First-principles data

4H-SiC (P63mc), interstitial Mo, in the growth that favours it most, with chemical potentials relative to the elements of -0.3 eV for Mo | r2SCAN with HSE06 band edges (remark: a lower state may be missing; an unsure finite-size correction; not checked against measurements) | energy of formation for net charge +4 with the electron chemical potential at the VBM: 5.49 eV | energy of formation for net charge +3 with the electron chemical potential at the VBM: 5.51 eV
normal spinel MgAl$_{2}$O$_{4}$, $\mathrm{C_{O}}$, in the growth that favours it most, with chemical potentials relative to the elements of 0 eV for C and -5.36 eV for O | r2SCAN with HSE06 band edges (remark: an unsure finite-size correction; not checked against measurements) | energy of formation for net charge +4 with the electron chemical potential at the VBM: -4.97 eV | energy of formation for net charge +3 with the electron chemical potential at the VBM: -2.99 eV
bromellite (BeO), $\mathrm{B_{O}}$, in the growth that favours it most, with chemical potentials relative to the elements of -0.16 eV for B and -5.95 eV for O | r2SCAN with HSE06 band edges (remark: an unsure finite-size correction; not checked against measurements) | energy of formation for net charge +5 with the electron chemical potential at the VBM: -9.05 eV | energy of formation for net charge +4 with the electron chemical potential at the VBM: -6.49 eV | energy of formation for net charge +3 with the electron chemical potential at the VBM: -5.13 eV | energy of formation for net charge -3 with the electron chemical potential at the VBM: 26.24 eV
Hf1 O4 Zr1 (Cmmm), $\mathrm{As_{O}}$, on the 4g site with 1 Hf + 2 Zr neighbours at a mean 2.10 Å, in the growth that favours it most, with chemical potentials relative to the elements of 0 eV for As and -4.18 eV for O | r2SCAN with HSE06 band edges (remark: the host itself is unstable; the chemical potentials are unsure; not checked against measurements) | energy of formation for net charge +4 with the electron chemical potential at the VBM: -7.13 eV | energy of formation for net charge +3 with the electron chemical potential at the VBM: -4.75 eV | energy of formation for net charge +2 with the electron chemical potential at the VBM: -0.88 eV | energy of formation for net charge +1 with the electron chemical potential at the VBM: 1.78 eV | energy of formation for net charge 0 with the electron chemical potential at the VBM: 4.91 eV | energy of formation for net charge -1 with the electron chemical potential at the VBM: 7.71 eV
rutile TiO2 (P42/mnm), interstitial C, in the growth that favours it most, with chemical potentials relative to the elements of 0 eV for C | r2SCAN with HSE06 band edges + a polaron self-interaction correction (remark: a lower state may be missing; not checked against measurements) | energy of formation for net charge +3 with the electron chemical potential at the VBM: -4.60 eV
B-Ta$_{2}$O$_{5}$, $\mathrm{P_{O}}$, on the 8f site with 2 Ta neighbours at a mean 1.92 Å, in the growth that favours it most, with chemical potentials relative to the elements of -0.21 eV for P and -3.59 eV for O | r2SCAN with HSE06 band edges (remark: a lower state may be missing; an unsure finite-size correction; not checked against measurements) | energy of formation for net charge +7 with the electron chemical potential at the VBM: -18.46 eV | formation energy with the Fermi level at midgap: -1.88 eV
CuAu-I GaAlAs$_{2}$, $\mathrm{Ti_{Al}}$, an ordered alloy, in the growth that favours it most, with chemical potentials relative to the elements of -1.32 eV for Ti and -0.44 eV for Al | r2SCAN with HSE06 band edges (remark: not checked against measurements) | energy of formation for net charge +1 with the electron chemical potential at the VBM: 0.91 eV | energy of formation for net charge 0 with the electron chemical potential at the VBM: 1.67 eV | energy of formation for net charge -1 with the electron chemical potential at the VBM: 3.16 eV | energy of formation for net charge -2 with the electron chemical potential at the VBM: 5.82 eV | formation energy with the Fermi level at midgap: 1.67 eV
zinc-blende GaSb (F-43m), Ru on Ga's site, in the growth that favours it most, with chemical potentials relative to the elements of -0.71 eV for Ru and -0.33 eV for Ga | r2SCAN+rVV10 with HSE06 band edges (remark: an unsure finite-size correction; not converged with the cell's size; not checked against measurements) | energy of formation for net charge -1 with the electron chemical potential at the VBM: 3.25 eV
Al7 N8 Sc1 (Cm), $\mathrm{B_{N}}$, an ordered alloy, on the 2a site with 4 Al neighbours at a mean 1.94 Å, with the pure elements as reservoirs | DFT-HSE06 (remark: not checked against measurements) | energy of formation for net charge -2 with the electron chemical potential at the VBM: 12.50 eV
zinc-blende InP (F$\bar{4}$3m), $\mathrm{Al_{i}}$, in the growth that favours it most, with chemical potentials relative to the elements of -0.76 eV for Al | r2SCAN+rVV10 with HSE06 band edges (remark: a lower state may be missing; not checked against measurements) | energy of formation for net charge +2 with the electron chemical potential at the VBM: 1.18 eV | energy of formation for net charge +1 with the electron chemical potential at the VBM: 2.30 eV
cubic SrTiO$_{3}$ (Pm$\bar{3}$m), $\mathrm{H_{O}}$, in the growth that favours it most, with chemical potentials relative to the elements of -0.71 eV for H and -5.39 eV for O | r2SCAN with HSE06 band edges (remark: not checked against measurements) | energy of formation for net charge +1 with the electron chemical potential at the VBM: -3.55 eV | formation energy with the Fermi level at midgap: -1.89 eV
diamond cubic Si (Fd$\bar{3}$m), $\mathrm{Rh_{Si}}$, in the growth that favours it most, with chemical potentials relative to the elements of -1.72 eV for Rh and 0 eV for Si | r2SCAN with HSE06 band edges (remark: not converged with the cell's size; not checked against measurements) | energy of formation for net charge -1 with the electron chemical potential at the VBM: 3.40 eV
1T-HfS$_{2}$ (P$\bar{3}$m1), $\mathrm{H_{S}}$, in the growth that favours it most, with chemical potentials relative to the elements of -0.71 eV for H and -1.85 eV for S | r2SCAN+rVV10 with HSE06 band edges + a hydrogenic model with r2SCAN's band mass (remark: not checked against measurements) | energy of formation for net charge 0 with the electron chemical potential at the VBM: 1.99 eV
rhombohedral bismuth(III) telluride, Al incorporated on the Bi sublattice, under the most favourable growth conditions for the dopant, Δμ_Al = -1.21 eV and Δμ_Bi = -0.57 eV relative to the elemental phases | r2SCAN+rVV10 with HSE06 band edges (remark: not checked against measurements) | energy of formation for net charge 0 with the electron chemical potential at the VBM: 0.48 eV | formation energy with the Fermi level at midgap: 0.48 eV
Cu2 O1 (Pn$\bar{3}$m), $\mathrm{Cr_{i}}$, with the pure elements as reservoirs | DFT-HSE06 (remark: a lower state may be missing; a hybrid suits this metal reservoir poorly; not checked against measurements) | energy of formation for net charge 0 with the electron chemical potential at the VBM: 2.16 eV
Hf1 O2 (Pca2$_{1}$), $\mathrm{Ni_{i}}$, with the pure elements as reservoirs | DFT-HSE06 (remark: a lower state may be missing; a hybrid suits this metal reservoir poorly; not checked against measurements) | energy of formation for net charge 0 with the electron chemical potential at the VBM: 4.02 eV | energy of formation for net charge -2 with the electron chemical potential at the VBM: 14.13 eV